| Compound | Case | Theory | Remark | Result |
|---|---|---|---|---|
| α-cristobalite SiO2(101) with 4.9 single silanols per nm² | etch step (*O)SiF3 + HF(g) + NH3(g) → *OH + NH3(g) + SiF4(g) (HF breaking the last Si-O back bond, with NH3 as the proton's relay), 1.63 nm² cell | HSE06-D3(BJ)//r²SCAN+rVV10 | r2SCAN+rVV10 missed its lab check on barriers; a barrierless path may exist; a higher saddle may lie on the way; a lower path may exist; the saddle covers only a later part of the step; the saddle covers only part of the step | ΔE‡_rev (from an intermediate) 0.45 eV |
| initially bare diamond(100), with symmetric dimers (2×1), then modified (added F: 15.8 per nm²) | recoil ejection of F from the surface, kick along the outward normal to the F atom, which has 1 F-C bond to the surface and is outermost, 1.01 nm² cell at 0 K | r²SCAN+rVV10 on r²SCAN geometries | the same calculation in r2SCAN missed its lab check on differences between elements' cohesive energies | vertical dissociation energy for removing a neutral fluorine atom at fixed geometry 4.84 eV |